[DFT (PBEsol)] Y2PdAuAl4 (Amm2): average DOS within approximately ±0.2 eV of the Fermi level = 0.260 states/eV per atom, G_Hill = 62.70 GPa, Hill-averaged Young's modulus = 156.6 GPa, ν (Hill average) = 0.249, longitudinal sound velocity vl (polycrystalline) = 5.361 km/s, isotropic aggregate VS = 3.100 km/s
[HSE06 hybrid DFT] MoTa4 (I4/m): average DOS within approximately ±0.2 eV of the Fermi level = 0.795 states/eV per atom
[HSE06 hybrid DFT] NiCo3Rh2 (C2/m), uniaxial strain ∥ [001]: +1%: average DOS within approximately ±0.2 eV of the Fermi level = 0.316 states/eV per atom, spin polarization around the Fermi energy = -18.90 %, largest on-site spin moment = 2.314 Bohr magnetons
[r2SCAN+SOC] Ca2PtGaN (P4/mmm): average DOS within approximately ±0.2 eV of the Fermi level = 0.624 states/eV per atom